{"compound": "amorphous SiO2 surface with a Si-CH3 density of 4.1 nm⁻²", "system": "reaction MoCl5 → MoCl4* + Cl* (opening one of the surface's Si-O bonds), A = 1.45 nm² per cell", "method": "HSE06-D3(BJ)//r2SCAN+rVV10", "remark": "not checked against measurements; may include the release of crowding strain; one patch of a glass that a learned potential made; the slab may have a lower form", "final-state energy with products adsorbed, relative to reactants at infinite separation [eV]": 0.99}
{"compound": "bare GaAs(001)-β2(2×4)", "system": "reaction 2 P (top layer) → P2(g) + a dimer vacancy (desorption of a group V dimer) at the two atoms of one dimer (bare P and bare P), dimer of the uppermost layer, lateral cell area of 2.55 nm²", "method": "rev-vdW-DF2//r2SCAN+rVV10", "remark": "not checked against measurements", "reaction energy ΔEr to the isolated products [eV]": 2.72}
{"compound": "the reaction SiH3* → SiH2* + H* on Si-terminated C54-TiSi2(111)", "method": "r2SCAN+rVV10//rev-vdW-DF2", "remark": "not checked against measurements", "reaction energy with each species adsorbed separately [eV]": -0.22}
{"compound": "β-Si3N4(0001) with 6.0 × 10¹⁴ cm⁻² OH and 6.0 × 10¹⁴ cm⁻² NH", "system": "reaction O-H* + Hf(NMe2)4 → O-Hf(NMe2)3* + HNMe2 (Hf(NMe2)4 = tetrakis(dimethylamido)hafnium) at a full inhibitor layer of (dimethylamino)trimethylsilane (bound by SiMe3(NMe2) + H* → SiC3H9* + C2H7N; 2.0 per nm²), A = 1.50 nm² per cell", "method": "r2SCAN+rVV10", "remark": "not checked against measurements; the slab has a lower form", "final-state energy with products adsorbed, relative to reactants at infinite separation [eV]": 0.03, "overall reaction energy, separated reactants to separated products [eV]": -0.09}
{"compound": "bare Cu(111)", "system": "reaction RuO4 → RuO3* + O* at a full inhibitor layer of 1,2,4-triazole (bound by triazole → C2H2N3* + ½ H2; 5.4 per nm²), less one molecule per cell,, 1.48 nm² cell", "method": "r2SCAN+rVV10", "remark": "not checked against measurements; the inhibitors move aside, over an unknown barrier", "final-state energy with products adsorbed, relative to reactants at infinite separation [eV]": -2.91}
{"compound": "amorphous HfO2 surface with an OH density of 6.7 nm⁻²", "system": "reaction O-H* + HfCp(NMe2)3 → O-Hf(C5H5)(NMe2)2* + HNMe2 (HfCp(NMe2)3 = (cyclopentadienyl)tris(dimethylamido)hafnium) at a full inhibitor layer of trichloro(propyl)silane (bound by Si(nPr)Cl3 + H* → SiC3H7Cl2* + HCl; 2.5 per nm²), A = 1.19 nm² per cell", "method": "ωB97M-V//r2SCAN+rVV10", "remark": "not checked against measurements; a spectator ligand has slipped on or left its metal; one patch of a glass that a learned potential made", "final-state energy with products adsorbed, relative to reactants at infinite separation [eV]": 0.99}
{"compound": "otherwise H-covered Si(001)-2×1", "system": "reaction F* + H* → HF(g) (recombinative desorption) at the two atoms of one dimer (Si-F and Ge-H), 2.36 nm² cell", "method": "HSE06-D3(BJ)//r2SCAN+rVV10", "remark": "not checked against measurements", "reaction energy ΔE with the products at infinite separation [eV]": 2.70, "reaction energy (to the adsorbed products, before desorption) [eV]": 2.44, "ΔE_des (gaseous product) [eV]": 0.26}
{"compound": "otherwise H-covered Ge(001)-2×1", "system": "reaction GeH2(g) → GeH2* (addition to dangling bonds; the Ge atom bridges the two sites) at the two atoms of one dimer (bare Ge and bare Ge), 2.56 nm² cell", "method": "r2SCAN+rVV10", "remark": "not checked against measurements", "energy of the product relative to the separated reactants [eV]": -2.72}
{"compound": "elementary step CH3I* + * → CH3* + I* on tetragonal MoSi2(112) with Si termination", "method": "rev-vdW-DF2", "remark": "not checked against measurements", "reaction energy with each species adsorbed separately [eV]": -2.10}
{"compound": "elementary step cyclo[CH(O)CHCHCHCHCH]* + O* -> cyclo[CCHCH(O)CHCHCH]* + OH* on the Ru(10-15) surface", "method": "RPBE//rev-vdW-DF2", "remark": "not checked against measurements", "reaction energy with each species adsorbed separately [eV]": 0.61}
{"compound": "reaction Ni(acac)2* + H* → Ni(acac)* + Hacac* on Si-terminated NiSi2(111)", "system": "Hacac: acetylacetone (enol), acac: acetylacetonate", "method": "optB88-vdW//rev-vdW-DF2", "remark": "this method puts whole depositions too far uphill", "reaction energy with each species adsorbed separately [eV]": -1.36}
{"compound": "CH3CCCCH2* → CH2CCCCH2* + H* on Co/Si-terminated CoSi2(110)", "method": "optB88-vdW//rev-vdW-DF2", "remark": "not checked against measurements", "reaction energy with each species adsorbed separately [eV]": 0.51}
{"compound": "reaction Rh(hfac)(CO)2* + O* → Rh(CO)2* + CF3C(O)2CHC(CF3)O* on Rh(211)", "system": "hfac: hexafluoroacetylacetonate", "method": "optB88-vdW//rev-vdW-DF2", "remark": "this method puts whole depositions too far uphill", "reaction energy with each species adsorbed separately [eV]": 0.53}
{"compound": "phosphorus-doped oxide (PSG) with 1 P per 8 Si (Si32P4O74 cell)", "system": "reaction P-O + NH3 → P-NH2 + H-O of one molecule with one P-O bond, one site selected for a low-lying product, d(P–O) = 1.58 Å, ∠P–O–Si = 147°, attacked P with 4 O neighbors, leaving O with 1 P and 1 Si", "method": "r2SCAN+rVV10", "remark": "this method missed its lab check on reaction energies; the glass is a bond-switching model", "ΔrE relative to the infinitely separated molecule and glass, negative if exoergic [eV]": -0.55}
{"compound": "Ta(NH)F*-to-Ta(HF)N* step on an ε-TaN(10-11) slab terminated by N atoms", "method": "RPBE//rev-vdW-DF2", "remark": "this method puts whole depositions too far uphill", "reaction energy with each species adsorbed separately [eV]": 3.20}
{"compound": "dissociation of adsorbed Al(CH3CH(CH2)CH3)(acac) into adsorbed Al(CH3CH(CH2)CH3) and adsorbed acac on the Al/Ir-terminated IrAl(110) surface", "system": "acac: acetylacetonate", "method": "rev-vdW-DF2", "remark": "this method puts whole depositions too far uphill", "reaction energy with each species adsorbed separately [eV]": 0.91}
{"compound": "BCl3* dissociation to BCl2* + Cl* at the (110) surface of tungsten", "method": "RPBE//rev-vdW-DF2", "remark": "not checked against measurements", "reaction energy with each species adsorbed separately [eV]": -0.81}
{"compound": "Cu2O(100) with a bridging OH density of 5.6 nm⁻², as a model of the native oxide on Cu", "system": "reaction O-H* + HfCp(OMe)3 → O-Hf(OMe)3* + CpH (HfCp(OMe)3 = (cyclopentadienyl)trimethoxohafnium), A = 1.43 nm² per cell", "method": "rev-vdW-DF2//r2SCAN+rVV10", "remark": "not checked against measurements", "final-state energy with products adsorbed, relative to reactants at infinite separation [eV]": -0.97, "overall reaction energy, separated reactants to separated products [eV]": -0.64, "energy of desorption of the volatile product [eV]": 0.34}
{"compound": "reaction Al(N(CH3)2)(CH3)2* → Al(N(CH3)2)(CH3)* + CH3* on Al-terminated Al3Ta(110)", "method": "optB88-vdW//rev-vdW-DF2", "remark": "this method puts whole depositions too far uphill", "reaction energy with each species adsorbed separately [eV]": 0.15}
{"compound": "the reaction Hf(NH)Br2* → Hf(HBr)NBr* on Hf/N-terminated HfN(100)", "method": "rev-vdW-DF2", "remark": "this method puts whole depositions too far uphill; the program warned about an electronic state", "reaction energy with each species adsorbed separately [eV]": 2.93}
{"compound": "Si28B24N54C8H10 model of amorphous SiBCN with 8 at.% hydrogen", "system": "reaction B-C + H2 → B-H + H-C of one molecule with one B-C bond, mean of representative bonds, n = 3", "method": "PBE0-D3(BJ) on r2SCAN+rVV10 geometries", "remark": "the same calculation in r2SCAN+rVV10 missed its lab check on reaction energies; the glass is a bond-switching model; this glass's gap and easiest reactions may be those of defects", "ΔrE relative to the infinitely separated molecule and glass, negative if exoergic [eV]": 0.38}
{"compound": "clean Mo(110)", "system": "reaction MoCl5 → MoCl4* + Cl* at a full inhibitor layer of trimethoxy(phenyl)silane (bound by SiPh(OMe)3 → SiC9H13O3* + ½ H2; 1.3 per nm²), less one molecule per cell,, A = 1.54 nm² per cell", "method": "optB88-vdW//r2SCAN+rVV10", "remark": "not checked against measurements; other bonds change too", "final-state energy with products adsorbed, relative to reactants at infinite separation [eV]": -8.32}
{"compound": "the reaction SiCl3N(C(CH3)(NCH3))(CH3)* → SiCl2N(C(CH3)(NCH3))(CH3)* + Cl* on Ni/Si-terminated NiSi(111)", "method": "optB88-vdW//rev-vdW-DF2", "remark": "not checked against measurements; a lower, chelated state may have been missed", "reaction energy with each species adsorbed separately [eV]": -1.76}
{"compound": "amorphous Al2O3 surface with an OH density of 7.2 nm⁻²", "system": "reaction FC6H4NH2* → FC6H4NH2 at a full inhibitor layer of FC6H4NH2 (bound by FC6H4NH2 + OH* → C6H5NF* + H2O; 3.6 per nm²), A = 1.11 nm² per cell", "method": "rev-vdW-DF2//r2SCAN+rVV10", "remark": "r2SCAN+rVV10 missed its lab check on layers' densities and losses; one patch of a glass that a learned potential made; the slab has a lower form", "energy of reaction to the separated products [eV]": 1.23}
{"compound": "otherwise Cl-passivated Si(001)-(2 × 1) surface", "system": "reaction SiHCl(g) → SiHCl* (addition to dangling bonds; the Si atom bridges the two sites) at the two atoms of one dimer (bare Si and bare Si), in-plane supercell area of 2.36 nm²", "method": "HSE06-D3(BJ)//r2SCAN+rVV10", "remark": "not checked against measurements", "energy of reaction from isolated reactants to product [eV]": -3.40}
{"compound": "a-HfAl2O5", "system": "reaction Al-O + HF → Al-F + H-O of one molecule with one Al-O bond, bond selected as typical, Al–O distance 1.82 Å, first shell of 5 O for the attacked Al and 3 Al for the leaving O, Al–O–Al angles involving the bond 98°, 132°", "method": "r2SCAN on r2SCAN+rVV10 geometries", "remark": "the same calculation in r2SCAN+rVV10 missed its lab check on reaction energies; a learned potential made the glass; other bonds change too; the search is unsure in glasses with a metal; the molecule splits at another bond first; the attacked bond doesn't fully break", "ΔrE relative to the infinitely separated molecule and glass, negative if exoergic [eV]": -0.17}
{"compound": "hydrogenated amorphous silicon carbonitride (a-SiCN:H, 39 at.% H, Si36N22C28H54 cell)", "system": "reaction Si-CH3 + HCl → Si-Cl + CH4 of one molecule with one Si-CH3 bond, one bond chosen for a low TS, 1.87 Å long, coordination 1 N + 3 C at the attacked Si and 3 H + 1 Si at the leaving C, angles to the bond at that C 111°, 111°, 112°", "method": "r2SCAN+rVV10", "remark": "this method missed its lab check on reaction energies; the glass is a bond-switching model", "reaction energy (relative to the gas-phase molecule and pristine glass, by-product in the gas phase, negative if exothermic) [eV]": -1.32}
{"compound": "the reaction Ta(CH3)* → Ta(CH2)* + H* on Si-terminated TaSi2(10-12)", "method": "RPBE//rev-vdW-DF2", "remark": "this method puts whole depositions too far uphill", "reaction energy with each species adsorbed separately [eV]": 0.50}
{"compound": "*CH3C(CH)CH2 → *CH3C(CH)CH + *H on Mo3Si(110) (Si-terminated)", "method": "optB88-vdW//rev-vdW-DF2", "remark": "not checked against measurements", "reaction energy with each species adsorbed separately [eV]": 0.06}
{"compound": "otherwise clean Si(001)-2×1, with one P atom in the nearest like top site that isn't bonded to the site", "system": "reaction Cl* + H* → HCl(g) (recombinative desorption) at neighbouring atoms of two dimers in one row (Si-Cl and Si-H), 2.36 nm² cell", "method": "rev-vdW-DF2//r2SCAN+rVV10", "remark": "not checked against measurements", "reaction energy ΔEr to the isolated products [eV]": 2.43}
{"compound": "*AlCl2I → *AlClI + *Cl on Al3Ti(110) (Al-terminated)", "method": "rev-vdW-DF2", "remark": "this method puts whole depositions too far uphill", "reaction energy with each species adsorbed separately [eV]": 0.16}
{"compound": "reaction IrO(MeCp)* → IrO* + (MeCp)* on Ir(211)", "method": "optB88-vdW//rev-vdW-DF2", "remark": "this method puts whole depositions too far uphill", "reaction energy with each species adsorbed separately [eV]": -1.02}